glaserite-type Rb₁.₅Na₀.₅RuO₄, F dopant on an O site (F_O) (2-fold site), 1/24 substitution by r²SCAN => total magnetic moment per cell 11 μB, highest spin magnetic moment among all atomic sites 1.103 μB
BaSe2O5 [C2/c], neutral O vacancy (site 1 of 3), 32-atom cell by HSE06+D3(BJ) => calculated widest gap in the density of states around E_F 2.591 eV, calculated occupied-unoccupied gap 2.591 eV
intermetallic NbCo₃Al₂ [P4/mmm], (101) surface, 10.6 Å thick film by r²SCAN => mean nearest-neighbor separation 2.431 Å, height difference between the highest and lowest nuclei in the film 9.689 Å, shortest interatomic contact 2.378 Å
intermetallic VPd₃Cu₂ [P4/mmm] by PET-MAD-S 1.6 (machine-learned potential) => elastic constant C44 96.46 GPa, Poisson's ratio (Voigt–Reuss–Hill average) 0.307, aggregate compressional wave velocity V_P 4.892 km s⁻¹, polycrystalline transverse sound velocity 2.581 km s⁻¹, Θ_D (elastic) 360.6 K